r²SCAN+rVV10 with HSE06 band edges predicts that a TiW (100) [bcc (100)] contact to CdAs2O6 (10-12) (remark: this method failed a lab check: a barrier's change between two metals on one substrate) has an n-SBH of 0.23 eV and a p-SBH of 3.99 eV.

r²SCAN+rVV10 with HSE06 band edges predicts that a δ-NbN (100) contact to InI (010) (remark: this method failed a lab check: a barrier's change between two metals on one substrate) has an n-SBH of -0.12 eV and a p-SBH of 1.54 eV.

r²SCAN+rVV10 with HSE06 band edges predicts that a Pd (111) contact to V2O5 (001) (remark: this method failed a lab check: a barrier's change between two metals on one substrate) has an n-SBH of 0.35 eV and a p-SBH of 2.48 eV.

r²SCAN+rVV10 with HSE06 band edges gives a MoN (10-11) contact to BaSiN2 (010) (remark: this method failed a lab check: a barrier's change between two metals on one substrate) an n-SBH of 1.81 eV and a p-SBH of 2.33 eV.

r²SCAN with HSE06 band edges gives CdS (0001) covered by Sr (remark: this method failed a lab check: a barrier's change between two contacts on one III–V crystal; this method failed a lab check: a barrier's change between two nitrides or other such compounds on Si or Ge) an n-SBH of 1.75 eV and a p-SBH of 0.41 eV.

r²SCAN with HSE06 band edges gives Yb3Si5 on InGaP2(001) (remark: this method failed a lab check: a barrier's change between two contacts on one III–V crystal; this method failed a lab check: a barrier's change between two nitrides or other such compounds on Si or Ge) an n-SBH of 0.18 eV and a p-SBH of 1.55 eV.

HSE06 gives O as an interstitial at the interface of PtSi(110) on Si0.5Ge0.5(111) (1.25×10¹⁴ per cm²) (remark: another sort of site lies lower; the Fermi level reaches a band edge; an idealized interface; the same calculation in r2SCAN failed its lab check) an electron barrier height of 0.87 eV and a p-type Schottky barrier height of 0.05 eV.

r²SCAN with hybrid band edges gives amorphous B0.5Ga0.5O1.09N0.27 on 4H-SiC (remark: a learned potential made the glass; this method failed a lab check: barrier for electrons) a conduction band discontinuity ΔEc (positive if higher in B0.5Ga0.5O1.09N0.27) of 0.531 eV.

r²SCAN+rVV10 with HSE06 band edges gives C2 Ni5Ge3(100) on F-43m GaN(100) (remark: this method failed a lab check: a barrier's change between two metals on one substrate) an n-SBH of 1.00 eV and a p-SBH of 2.00 eV.

r²SCAN with HSE06 band edges predicts that CdTe (110) covered by LaIr5 (remark: this method failed its lab check) has an n-SBH of -0.08 eV and a p-SBH of 1.32 eV.

HSE06 predicts that Mg in place of Ga at the interface of Pt(311) on GaN(10-10) (2.02×10¹⁴ per cm²) (remark: an idealized interface; the same calculation in r2SCAN failed its lab check on Si and Ge) has an electron barrier height of 2.33 eV and a p-type Schottky barrier height of 0.86 eV.

r²SCAN+rVV10 with HSE06 band edges predicts that a ZrSi (010) contact to orthorhombic BaTiO3 (100) (remark: this method failed a lab check: a barrier's change between two metals on one substrate) has an n-SBH of 0.34 eV and a p-SBH of 3.18 eV.

r²SCAN+rVV10 with HSE06 band edges gives a ZrB2 (10-11) contact to BeO (11-20) (remark: this method failed a lab check: a barrier's change between two metals on one substrate) an n-SBH of 4.59 eV and a p-SBH of 5.00 eV.

r²SCAN with HSE06 band edges gives Ge (111) covered by TiGe2 an n-SBH of 0.60 eV and a p-SBH of 0.05 eV.

r²SCAN with HSE06 band edges gives Ge (111) covered by MoRh3 (remark: this method failed its lab check) an n-SBH of 0.63 eV and a p-SBH of 0.02 eV.

r²SCAN with HSE06 band edges gives ErAu on Si(110) (remark: this method failed its lab check; 4f levels left out) an n-SBH of 0.51 eV and a p-SBH of 0.61 eV.